Calculated properties

wz-AlN:Zn,Zr with 4.17% Zn and 4.17% Zr as percentages of all cation sites, zero stress, single Al44Zn2Zr2N48 SQS, monodomain state | DFT-LDA (remark: not checked against measurements) | C11 372 GPa | C12 146 GPa | C13 119 GPa | C33 338 GPa | C44 107 GPa
wurtzite ZnO with Mg on 50% of the cation sites, (0001) film at -3% biaxial strain, one quasi-random Zn24Mg24O48 cell, single domain | r²SCAN (remark: not checked against measurements) | C11 219 GPa | C12 130 GPa | C13 109 GPa | C33 253 GPa | C44 37 GPa